Simulation summary

1. FNTh in No. 166: r2SCAN+D3(BJ) average electron effective mass 1.17 mₑ
2. AuNi₄RuSi₆ in No. 25: GGA-PBEsol enthalpy of formation -0.42 eV/atom
3. AgCoO2 in R-3m: PET-MAD-S 1.6+D3(BJ) (machine-learned potential) (remark: without LO-TO splitting) ω_max(Γ) 572 cm-1
4. As₂BiCa₄SbZn₂ in No. 8: GGA-PBEsol enthalpy of formation -0.85 eV/atom
5. Co₃RuSi₈ in No. 65, at 8 GPa: DFT-LDA DOS near EF (about ±0.4 eV) 0.389 states/eV per atom
6. Ga₂InTe₃ in No. 12: PET-OMAD-S+D3(BJ) (machine-learned potential) (remark: without LO-TO splitting) ω_max(Γ) 259 cm-1
7. MgHgZn2Te4 in Amm2, +1% biaxial strain in the (010) plane: r2SCAN meta-GGA E(ε) − E(0) 1.542 meV atom⁻¹, mean biaxial stress (tension positive) 0.804 GPa
8. Co₂Fe₂Ni₅Pt₄ in No. 8: GGA-PBEsol net magnetic moment μ 1.07 μB per atom
9. Cs3VTe4 in I-43m: r2SCAN+D3(BJ)-ATM enthalpy of formation -0.92 eV/atom
10. LiPd₂Zr in No. 194: DFT-LDA enthalpy of formation -0.62 eV/atom
11. Cu₆TaTe₈V in No. 115, +2% biaxial strain parallel to (110): HSE06 hybrid DFT calculated energy gap 1.46 eV
12. Ca₂O₆SbTa in No. 148, at 6 GPa: HSE06@PBE calculated minimum vertical band gap 2.319 eV
13. CoCu₄Sr in No. 187: r2SCAN meta-GGA enthalpy of formation 0.08 eV/atom
14. OTi₆ in No. 162, ε_[0001] = +2%, uniaxial: PBEsol+DMFT largest lasting magnetic moment of any d shell in the paramagnetic regime 0.127 μB, largest instantaneous d-shell magnetic moment 1.651 μB, ratio of the quasiparticle effective mass to the band mass 1.257
15. AlAs₃In₂ in No. 164: GGA-PBEsol volume 21.1 Å^3/atom
16. Ni12AlAgCu2 in P-1, +3% biaxial strain in the (010) plane, other dimensions held: r2SCAN meta-GGA DOS near EF (about ±0.4 eV) 0.985 states/eV per atom, spin polarisation in the vicinity of the Fermi level -64.21 %, max. atomic spin moment ms 0.738 μB, E(ε) − E(0) 25.22 meV atom⁻¹, mean biaxial stress (tension positive) 11.15 GPa
17. BSbTe in No. 166: DFT-LDA DOS near EF (about ±0.2 eV) 0.450 states/eV per atom
18. Cd₄SSeTe₂ in No. 82: r2SCAN meta-GGA reciprocal of the direction-averaged inverse hole effective mass 0.256 mₑ
19. Ag₃Ti₂ in No. 139, at 15 GPa: AM05 net magnetic moment μ 0.08 μB per atom
20. RbLaSe2 in R-3m: HSE06 hybrid DFT K0 33 GPa
21. Co₇Ge₆Zr₄ in No. 229: GGA-PBEsol volume 13.8 Å^3/atom
22. GaMgNi₂ in No. 225, at the lattice parameters of MgPd₂Ga: HSE06 hybrid DFT calculated energy gap 0.00 eV
23. Ag2HgSiSeTe3 in P1: DFT-LDA (remark: doubtful: it includes the strain energy of another functional's geometry) total energy minus that of the Cm configuration in which 67% of pairs are unlike 68.30 meV atom⁻¹
24. Al₄BaCaO₈ in No. 6: EV93 strong-absorption edge at α = 10 × 10⁴ cm⁻¹ 5.785 eV, R(589 nm) 8.808 %, n(589 nm) 1.844, extinction coefficient k at 589 nm 0.000, n(193 nm) 2.230, extinction coefficient k at 193 nm 0.266